{"formula": "ordered MgAg2Si0.5Ge0.5Te4", "sg": "C2, #5", "xc": "PBEsol", "average distance between Ge and its 4 nearest neighbours [Å]": 2.614, "average distance between Si and its 4 nearest neighbours [Å]": 2.542}
{"formula": "ordered Si0.5Ge1.5N2O", "sg": "P1, #1", "xc": "PBE", "average distance between Ge and its 4 nearest neighbours [Å]": 1.830}
{"formula": "Zr3Si2GeN8", "sg": "C2", "xc": "PBE", "average distance between Ge and its 4 nearest neighbours [Å]": 1.945, "average distance between Si and its 4 nearest neighbours [Å]": 1.760}
{"formula": "SiGe2N4", "sg": "Imma, #74", "xc": "PBE", "average distance between Ge and its 4 nearest neighbours [Å]": 1.943}
{"formula": "ScInGe2O7", "sg": "C2, #5", "xc": "PBEsol", "remark": "doubtful", "average distance between Ge and its 4 nearest neighbours [Å]": 1.760}
{"formula": "HfGe2Si3N8", "sg": "Pm, #6", "xc": "PBEsol", "average distance between Ge and its 4 nearest neighbours [Å]": 1.843, "average distance between Hf and its 4 nearest neighbours [Å]": 1.976}
{"formula": "SnGeSi10", "sg": "Cm, #8", "xc": "PBE", "average distance between Ge and its 4 nearest neighbours [Å]": 2.435, "average distance between Sn and its 4 nearest neighbours [Å]": 2.574}
{"formula": "ordered Hf0.5Zr0.5Si0.5Ge0.5O4", "sg": "I-4m2, #119", "xc": "PBE", "remark": "doubtful", "average distance between Ge and its 4 nearest neighbours [Å]": 1.766}
{"formula": "Si2GeO6", "sg": "C2, #5", "xc": "PBE", "average distance between Ge and its 4 nearest neighbours [Å]": 1.753, "average distance between Si and its 4 nearest neighbours [Å]": 1.633}
{"formula": "ordered Sn0.25Si0.5Ge0.25", "sg": "Fmm2, #42", "xc": "PBEsol", "average distance between Ge and its 4 nearest neighbours [Å]": 2.506}
{"formula": "Zr3SiGe2N8", "sg": "C2, #5", "xc": "PBE", "average distance between Ge and its 4 nearest neighbours [Å]": 1.887, "average distance between Si and its 4 nearest neighbours [Å]": 1.821}
{"formula": "Ag4GeCS6", "sg": "Cm, #8", "xc": "PBE", "average distance between Ge and its 4 nearest neighbours [Å]": 2.259, "average distance between C and its 4 nearest neighbours [Å]": 2.117}